First-principles data

formula & space group & system & theory & result & observed \\
\hline
Pd$_3$TeO$_6$ & R$\bar{3}$ & - & r²SCAN & heat of formation -0.61 eV/atom & - \\
MgTi$_4$C$_4$O & I4/mmm & - & r²SCAN & density ρ 4.59 g cm⁻³; atomization energy per atom 6.64 eV/atom; DOS at the Fermi level 0.129 per eV per atom & - \\
ZnGaGeN3 & Pna21 & - & HSE06 & magnetization M 0.00 μB per atom & - \\
Ta$_9$Ir$_8$AuGa$_2$Ge$_7$ & I$\bar{4}$m2 & - & r²SCAN & K$_0$ 208 GPa & - \\
Li2PtIn & P4/nmm & - & r²SCAN & G 18 GPa; Young's modulus 50 GPa & - \\
NaAl$_4$W$_3$Re$_4$O$_{27}$(210) surface & Pmc2$_1$ & - & r²SCAN & electron work function 4.86 eV & - \\
RbInSn$_3$Ge$_2$ & Cmc2$_1$ & - & r²SCAN & K$_0$ 41 GPa & - \\
CsAu$_3$In$_4$ & P4/mmm & - & r²SCAN & V/N 26.6 Å³ per atom & - \\
TaFeB3 & Cmcm & - & r²SCAN & K$_0$ 269 GPa & - \\
CaBi$_3$Ge$_3$As$_5$O$_{24}$ & P3 & - & r²SCAN & density ρ 6.41 g cm⁻³; energy relative to the most stable decomposition products 20 meV/atom; atomization energy per atom 4.50 eV/atom & - \\
CuTi$_2$O$_5$ & C2/c & - & r2SCAN+U & heat of formation -2.62 eV/atom & - \\
LaBi$_2$Te$_4$I(0001) surface & R3m & - & r2SCAN+rVV10 & E$_{surf}$ 0.15 J m-2 & - \\
W$_2$MoO$_7$F$_2$ & C2 & - & r²SCAN & V/N 14.1 Å³ per atom & - \\
MgHgAs$_8$ & P2$_1$ & - & r²SCAN & G 21 GPa; Young's modulus 54 GPa & - \\
La3YSn4O14 & R-3m & - & r²SCAN & V/N 13.7 Å³ per atom & - \\
RbAgCdTe$_2$(131) surface & Cccm & - & r2SCAN+rVV10 & E$_{surf}$ 0.32 J m-2 & - \\
AlTi3N2 & P63/mmc & - & r²SCAN & hyperbolic window width ΔE 0.00 eV; metric chroma (C*) 1; L* value 80; color coordinate a* 1; CIE b* 0.0; minimum principal-axis plasma energy ħω_p,min 2.45 eV & - \\
InH3 & R-3c & - & r²SCAN & density ρ 4.07 g cm⁻³; atomization energy per atom 2.08 eV/atom; DOS at the Fermi level 0.108 per eV per atom & - \\
AlHF$_2$ & Cc & - & r²SCAN & heat of formation -2.57 eV/atom & - \\
Ba$_2$BiCdO$_6$ & Fm$\bar{3}$m & - & r2SCAN+rVV10 & heat of formation -1.91 eV/atom & - \\
LiMgPdAgSb$_2$ & Pmm2 & - & r2SCAN+rVV10 & heat of formation -0.44 eV/atom & - \\
Ca$_2$Ta$_2$O$_7$ (calcium pyrotantalate) & P2$_1$ & - & HSE06 & calculated energy gap 4.92 eV & - \\
MgCdI4 & R-3m & - & Boltzmann equation in r2SCAN+rVV10 & coherence fraction κ$_C$/(κ$_P$ + κ$_C$) at 300 K from r2SCAN BTE calculations 6.67 %; lattice thermal conductivity anisotropy ratio κ$_{max}$/κ$_{min}$ at 300 K (BTE, r2SCAN) 5.77; lowest directional κ$_L$ at 300 K (r2SCAN+vdW) 0.34 W/mK; mode-averaged phonon linewidth normalized by frequency at 300 K in r2SCAN with van der Waals corrections 6.9 %; average lattice thermal conductivity at 300 K from the Boltzmann transport equation with r2SCAN 1.42 W/mK & - \\
TaVO5 & P21/c & - & r2SCAN+U+rVV10 & frequency of the lowest-lying optical mode 36 cm⁻¹; highest Γ-point phonon frequency including LO–TO splitting 1068 cm⁻¹; width of the negative-permittivity region between 770 and 1250 cm⁻¹ 194 cm⁻¹ & - \\
InO & I4/mmm & - & r²SCAN & G 27 GPa; Young's modulus 75 GPa & - \\
SrMg$_2$Mo$_3$O$_{12}$(10$\bar{1}$4) surface & R$\bar{3}$c & - & r²SCAN & E$_{surf}$ 0.39 J m-2 & - \\
MgBe2S3 & I-4m2 & temperature: 300, grain: 20 & r²SCAN & phonon thermal conductivity along the c axis at 300 K from r2SCAN Boltzmann transport calculations 22.01 W/mK & - \\
TiSi2C3 & R3m & - & HSE06 & calculated minimum vertical gap between the valence and conduction bands 2.55 eV; density ρ 3.71 g cm⁻³; energy relative to the most stable decomposition products 289 meV/atom & - \\
8H-SiC & P63mc & - & r²SCAN & density ρ 3.22 g cm⁻³; energy relative to the most stable decomposition products -297 meV/atom; atomization energy per atom 6.44 eV/atom & SiC (4H, P63mc): density = 3.22 g/cm³ (298 K, from lattice parameters); SiC (phase not stated): cohesive energy = 295 kcal/mol, or 6.4 eV per atom (four-coordinate structure) \\
Re8CuBe5 & P4/mmm & - & r²SCAN & K$_0$ 250 GPa & - \\
Sc$_2$BeB$_3$ & P6/mmm & - & r²SCAN & K$_0$ 158 GPa & - \\
Na$_2$YO$_2$(0001) surface & P$\bar{3}$m1 & - & r2SCAN+rVV10 & E$_{surf}$ 0.43 J m-2 & - \\